crystal & case & functional & remark & result \\
\hline
hydroxylated monoclinic HfO2(001), with 7.6 bridging OH per nm², then modified (added HCl: 5.7 per nm²) & recoil ejection of Cl from the surface, kick along the outward normal to the Cl atom, which has no covalent bonds to the surface and is outermost, 1.06 nm² cell at 0 K, one trajectory after a recoil of 5.597 eV & r²SCAN molecular dynamics & - & restoring force F acting on the recoiling Cl atom at 10.3 fs 1.41 eV/Å; restoring force F acting on the recoiling Cl atom at 19.3 fs 1.55 eV/Å; restoring force F acting on the recoiling Cl atom at 29.8 fs 1.32 eV/Å; restoring force F acting on the recoiling Cl atom at 41.8 fs 1.04 eV/Å; restoring force F acting on the recoiling Cl atom at 55.3 fs 0.70 eV/Å \\
hydroxylated (101) face of α-cristobalite SiO2 with 4.9 OH nm⁻² present as single silanols & band of the antisymmetric C-H stretch of CH3 bonded to C (2 modes per cell) at the reacting site after the step O-MoCl4* + AlEt3 → O-MoEtCl3* + AlEt2Cl (earlier: MoCl5 binds at O-H and loses Cl as HCl), simulation cell of 1.6 nm² & r²SCAN+rVV10 & such values missed their lab check in r2SCAN+rVV10; the product may have lower forms & intensity-weighted ⟨ν̃_harm⟩ 3086 1/cm; ν_anh (Morse estimate) 2956 1/cm; harmonic wavenumber with deuterium substituted for hydrogen 2282 1/cm \\
single F-for-S substitution in a freestanding 2H-MoS2 monolayer strained in plane to εxx = εyy = −2% & - & DFT-HSE06 & not checked against measurements & E_f(q=0), references F2 gas and α-S -0.42 eV \\
amorphous In-Ga-Zn oxide (In:Ga:Zn = 2:3:1) & O atom (bonded to 1 In and 2 Ga; to 1 In and 3 Ga without the defect; 3.65 Å from the defect) at interstitial H (charge -1; as a hydroxyl; nearest metals Ga at 2.3 Å, Zn at 2.5 Å, In at 2.6 Å, Ga at 3.1 Å and In at 3.1 Å) & HSE06 on r²SCAN geometries & such values missed their lab check; a learned potential made the glass; metals trap two of the electrons, and in HSE06 such forms are almost never as stable as charge +1; includes a lasting rearrangement of the glass & C_Q (e²qQ/h) of ¹⁷O 5.97 MHz \\
a single Na adatom on Ru(0001), with a full layer of H in fcc hollows & - & transition-state theory on rev-vdW-DF2 with r²SCAN+rVV10's prefactor & the same calculation in r2SCAN+rVV10 missed its lab check on barriers & rate constant k_hop(25 °C) per path, easiest direction 7e+10 s⁻¹; rate constant k_hop(100 °C) per path, easiest direction 1.6e+11 s⁻¹ \\
interstitial O near the interface of SiO2 on the polar faces of 4H-SiC & 7.2 Å into the 4H-SiC from interface 1, the Si face, (0001), of 4H-SiC against SiO2, bonded to 1 C + 2 Si at charge +2, bonded to 4 Si at charge -2, Fermi level at the VBM of 4H-SiC, against O2 molecules & DFT-HSE06 & one site in one model; its depth differs with its charge; not checked against measurements & formation energy of the defect with charge q = +1 0.79 eV \\
amorphous indium zinc oxide with an atomic In:Zn ratio of 1:3 & O atom (neighbours Zn at 1.95 Å (which has 4 O), Zn at 2.01 Å (4 O), Zn at 2.02 Å (4 O), In at 2.28 Å (6 O)), quenched structure 5, no defects, broadening of 1 eV, energy axis shifted so the ZnO peak matches experiment & r²SCAN with a full core hole & such values missed their lab check; a learned potential made the glass & oxygen K-edge photoabsorption onset (defined by σ reaching 0.25 Mb) 531.94 eV; absorption-weighted mean photon energy ⟨E⟩ at the O K edge from 528 to 548 eV 538.45 eV; O K-edge XAS peak position (1st of 3 peaks) 534.1 eV; O K-edge absorption peak energy (2nd of 3 peaks) 537.6 eV; oxygen K-edge NEXAFS peak position (3rd peak out of 3) 546.4 eV \\
bromine-doped 2H-MoTe2 (P63/mmc) at a doping level of 2.6×10²⁰ atoms/cm³ (1% Te-site substitution) & bulk van der Waals crystal, ordered neutral dopants, lattice fixed at undoped-host r2SCAN+rVV10 values, m (Cs) site, without spin-orbit coupling & LAK on r²SCAN+rVV10 geometries & not checked against measurements; another form is close in energy, and other methods may prefer it; one dopant per cell can't show mixed charge states & number of free carriers per dopant atom in the host bands 0.00 \\
AlH2(acac)/Co(0001) & acac: acetylacetonate & detailed balance with unit sticking on r²SCAN+rVV10//rev-vdW-DF2 & the same calculation in rev-vdW-DF2 missed its lab check on binding energies; some starts fell apart, so it may be short-lived & log10 of the rate constant for desorption in s⁻¹ at 200 °C -2.1; log10 of the rate constant for desorption in s⁻¹ at 300 °C 1.6; log10 of the rate constant for desorption in s⁻¹ at 400 °C 4.2 \\
amorphous oxide with a metal composition of In:Ga:Zn = 1:1:4 & In atom (bonded to 6 O; 2.70 Å from the defect) at interstitial H (charge +1; as a hydroxyl; nearest metals Zn at 2.4 Å, Ga at 2.4 Å, Zn at 2.6 Å, In at 2.7 Å and Ga at 2.8 Å) & DFT-r2SCAN & not checked against measurements; a learned potential made the glass; includes a lasting rearrangement of the glass; without the cell's charged background, about 0.2 eV higher per unit of positive charge; with the core hole its sign may differ & initial-state contribution to the In 1s binding energy shift from the average over In atoms in the defect-free film 0.47 eV; initial-state indium 1s core-electron binding energy minus that of the same atom without the defect 0.24 eV \\
Si & N_i, in the q = +1 charge state & PBEsol (partly with r²SCAN force constants) + T-matrix & not checked against measurements; from a small supercell, whose images affect the defect strongly; rough, as an atom is too loosely held to be harmonic & frequency of the lowest phonon-scattering resonance, sharp or broad, determined from scattering phase shifts 1.9 THz \\
unsupported 6-cation-layer ZrO2 (010) slab cleaved from the centrosymmetric orthorhombic Pbcn phase & 2 adsorbed H2O per face per 26 Å² surface unit cell, indices based on a 5.0 × 5.6 × 5.2 Å unit cell & r²SCAN on r²SCAN+rVV10 geometries & not checked against measurements; the Pbcn crystal isn't quite a minimum; it may have no barrier to the lower form; sensitive to the arrangement of H; only metastable & absolute vacuum-level difference between the two surfaces 0.01 eV \\